Simulation summary

crystal & space group & system & theory & remark & result \\
\hline
cyclo[CH(CH2CH3)CH2CH2CH2CH2](ads) on NiSi2(111), Si-terminated & - & - & detailed balance with unit sticking on optB88-vdW//rev-vdW-DF2 & the same calculation in rev-vdW-DF2 missed its lab check on binding energies & log10(k_des/s⁻¹) at 200 °C 10.1; log10(k_des/s⁻¹) at 300 °C 11.2; log10(k_des/s⁻¹) at 400 °C 11.9 \\
polar orthorhombic ZrO2 (space group Pca2_1) with 3.12% of the cations replaced by Y and 1.56% of the anions replaced by F & - & stress-free, one quasi-random Zr31YO63F cell, uniform polarization reversal with oxygen crossing the cation planes, through Pbcm & LDA & not checked against measurements & energy barrier for polarization reversal 130.6 meV per formula unit; energy difference between the reversed and initial states at fixed dopant positions -0.1 meV per formula unit; switched charge density along c divided by two (P_s) 65.3 μC/cm² \\
a-InGaZnO4 model prepared by cooling at 270 K/ps & - & O atom (neighbours Ga at 1.88 Å (which has 3 O), Zn at 2.07 Å (4 O), In at 2.34 Å (6 O), In at 2.39 Å (5 O); 2.88 Å from the defect) at an O vacancy holding one H (charge +1; as H on metal; the missing O was bonded to 1 In and 2 Ga; nearest metals Ga at 1.8 Å, Ga at 2.0 Å, In at 2.5 Å, In at 3.2 Å and Zn at 3.2 Å) & HSE06 ΔSCF on r²SCAN geometries & not checked against measurements; a learned potential made the glass; includes a lasting rearrangement of the glass; without the cell's charged background, about 0.2 eV higher per unit of positive charge & oxygen 1s core-level binding energy minus its mean value in the film without defects 0.48 eV \\
clean Cu(111) & - & ordered monolayer of the alkyne C6H10 (R-C≡CH → RCC* + ½ H2, R = butyl), 5.21 molecules per nm², 2 per cell & rev-vdW-DF2 & this kind of calculation missed its lab check; such changes were mostly too negative & overlayer-induced change in work function ΔW -2.02 eV \\
amorphous SiO2 with 4.1 Si-CH3 per nm² & - & surface O atom (bonded to Si, and to Al of the adsorbate; 0.4 Å below the adsorbate-free surface's top heavy atom) beside reacted AlMe3 (split into C2H6Al (on O) and CH3 (on Si)), coverage 0.69 per nm² & r²SCAN+rVV10 & one small patch, and a learned potential made the glass; other products may be lower & d_O-Si 1.61 Å; bond length between surface O and adsorbate Al 1.71 Å \\
gas-phase dissociation TiCpF → TiF + Cp & - & - & B2GP-PLYP-D3(BJ)//ωB97X-D3(BJ) & not checked against measurements & BDE at 0 K 4.53 eV \\
Si & Fd-3m & periodically ordered alloy containing 1 As_Si per 8 Si lattice sites, neutral Si7As cell of symmetry P-43m, in tension along [111], other stresses relaxed & r²SCAN & - & true tensile stress at 15% strain 13.8 GPa; true tensile stress at 17.5% strain 14.5 GPa; true tensile stress at 20% strain 14.9 GPa; true tensile stress at 22.5% strain 14.9 GPa; true tensile stress at 25% strain 14.5 GPa \\
the asymmetric 56.4° tilt grain boundary about [111], (-5 9 -4)/(-18 7 11) in fcc Ir & - & - & PBEsol + Landauer transport & the same calculation in r2SCAN missed its lab check; may depend on the cell's size; may not be converged & RA 0.606 fΩ m²; average electron reflection coefficient, incident from the (-5 9 -4) grain 54.8 %; average electron reflection coefficient, incident from the (-18 7 11) grain 55.0 %; Landauer conductance per unit area 0.9069 ×10¹⁵ S/m² \\